Formula	Space group	System	Theory	Remark	Surface energy per unit area [J/m^2]
Ce₂Pd₂Pb (100)	P4/mbm, tetragonal	11.7-Å-thick slab	PET-OMat-S (machine-learned potential)	-	0.8
RbMgSbBr₆ (112̄0)	P312, trigonal	14.1-Å-thick slab	DFT-PBEsol	-	0.1
Ti₂TaMo₆ (100)	C2/m, monoclinic	7.7-Å-thick slab	EAM (force field)	-	2.2
Te (311)	Pm3̄m, cubic	10.5-Å-thick slab	DFT-PBEsol	doubtful: the cells may differ in a second way, such as a distortion that only some of them made, so their differences needn't come from the stated change	0.3
CaPdAuAg (100)	I4̄m2, tetragonal	4.2-Å-thick slab	DFT-r2SCAN	-	0.9
CsK₄H₅ (010)	C2/m, monoclinic	8.1-Å-thick slab	DFT-PBEsol	-	0.3
VNiGe (010)	P2₁/m, monoclinic	8.1-Å-thick slab	DFT-r2SCAN	-	2.1
Ta₃Mo (100)	P2₁/m, monoclinic	10.6-Å-thick slab	PET-OMat-S (machine-learned potential)	-	2.7